DFT results

Within DD-RSH-CAM, a $\mathrm{B_{Te}}$ center in zinc-blende ZnTe is found to have a d$_{NN}$(B–Zn) at q = -1 of 2.10 angstrom, a B displacement from the ideal lattice site, charge state -1 of 0.25 angstrom, a d$_{NN}$(B–Zn) at q = -2 of 2.06 angstrom, a B displacement from the ideal lattice site, charge state -2 of 0.11 angstrom, a d$_{NN}$(B–Zn) at q = -3 of 2.01 angstrom and a B displacement from the ideal lattice site, charge state -3 of 0.06 angstrom.